We ran r2SCAN+rVV10 on Ba4SbAsO in I4mm (at a temperature of 300 K) and found that its cutoff frequency for 50% of the phonon heat transport in 100 nm grains is 48 cm^-1 and its cutoff frequency for 90% of the phonon heat transport in 100 nm grains is 297 cm^-1.
We ran r2SCAN meta-GGA on HoP5 in P21/m (at a temperature of 300 K) and found that its lattice thermal conductivity (kL) is 7.6 W/mK, its lattice thermal conductivity without isotope scattering is 7.6 W/mK, its phonon thermal conductivity for a grain size of 100 nm is 4.1 W/mK, its thermal diffusivity α (lattice only) is 4.4 mm²/s, its volumetric heat capacity at constant volume is 1.74 MJ/(m³ K) and its anharmonic phonon line width in % of frequency (heat-capacity-weighted average) is 0.90.
We ran r2SCAN + SOC on conduction electrons in CaMgS2 in R-3m and found that its (PF/τ)_max (300 K) is 11 ×10¹⁰ W/(m K² s), its (PF/τ)_max (600 K) is 30 ×10¹⁰ W/(m K² s) and its (PF/τ)_max (900 K) is 53 ×10¹⁰ W/(m K² s).
We ran DFT (PBEsol) on Eu4Ir in I41/amd and found that its spin-resolved e-ph coupling parameter λ (minority spin) is 0.16 and its transport e-ph coupling strength of minority-spin electrons is 0.16.
When BaSm2ZnO5 in Pnma is calculated with r2SCAN meta-GGA, the maximum phonon wavenumber is 597 cm^-1, the highest longitudinal-optic mode frequency at the Brillouin zone centre is 588 cm^-1, the average phonon frequency is 265 cm^-1, the Debye temperature ΘD based on the mean phonon frequency ⟨ω⟩ is 509 K, the maximum phonon gap is 0 cm^-1 and the energy of zero-point lattice vibrations is 49.3 meV/atom.
When Li3TaO4 in P2/c (at a temperature of 300 K) is calculated with r2SCAN meta-GGA, the κL along a is 2.3 W/mK, the lattice thermal conductivity along [010] is 2.8 W/mK and the κL,c is 3.4 W/mK.
When NiCoMnF6 in P42nm is calculated with r2SCAN+U and HSE06, the highest polar LO phonon frequency is 530 cm^-1.
When SrCr2O4 in Pmmn is calculated with r2SCAN+U and HSE06, the centre of the most intense infrared absorption band is 471 cm^-1, the band strength A of the most intense IR absorption is 1424 km/mol, the total IR intensity is 4560 km/mol and the highest polar LO phonon frequency is 696 cm^-1.
When holes in BaSr5O6 in C2/m is calculated with HSE06 + SOC, the (PF/τ)_max (300 K) is 31 ×10¹⁰ W/(m K² s), the (PF/τ)_max (600 K) is 45 ×10¹⁰ W/(m K² s) and the (PF/τ)_max (900 K) is 50 ×10¹⁰ W/(m K² s).
We ran r2SCAN meta-GGA on stannite Cu2HgSnS4 and found that its average phonon frequency is 178 cm^-1, its Debye temperature ΘD based on the mean phonon frequency ⟨ω⟩ is 342 K, its maximum phonon gap is 75 cm^-1, its energy of zero-point lattice vibrations is 33.1 meV/atom and its specific isochoric heat capacity cv at T = 298 K is 0.321 J/(g K).
When La2Hf2O5Se2 in I4/mmm is calculated with r2SCAN meta-GGA, the V/N is 18.6 Å³ per atom.
When electrons in LaCuSe2 in P21/c is calculated with HSE06 + SOC, the (PF/τ)_max (300 K, abs(S) ≥ 100 μV/K) is 2.9 ×10¹⁰ W/(m K² s) and the (PF/τ)_max (600 K, abs(S) ≥ 100 μV/K) is 11 ×10¹⁰ W/(m K² s).
We ran HSE06 hybrid DFT on NaMg2(SeO3)2(OH) in Pnma and found that its ε∞ is 2.70, its index of refraction is 1.64, its birefringence is 0.054, its below-gap reflectance is 0.059 and its αe is 14.3 Å³ per formula unit.
When SrVF7 in P21/m is calculated with r2SCAN meta-GGA, the ε∞ is 2.80, the ionic permittivity is 7.90, the index of refraction is 1.67, the birefringence is 0.056, the below-gap reflectance is 0.063 and the αe is 9.85 Å³ per formula unit.
We ran r2SCAN meta-GGA on Hf2ZrC3 in P-3m1 (remark: without LO-TO splitting) and found that its highest-frequency Γ mode without LO–TO splitting is 669 cm^-1.
When positive charge carriers (holes) in chalcopyrite AgGaSe2 is calculated with HSE06 + SOC, the S (300 K, doping 1e+18 cm⁻³) is 436 uV/K, the S (300 K, doping 1e+19 cm⁻³) is 250 uV/K, the S (300 K, doping 1e+20 cm⁻³) is 118 uV/K and the S (300 K, doping 1e+21 cm⁻³) is 56 uV/K.